Calculations on BaCuScS3 (space group Cmcm) with HSE06 yield a lowest E_f (antisite pair) of 2.22 eV.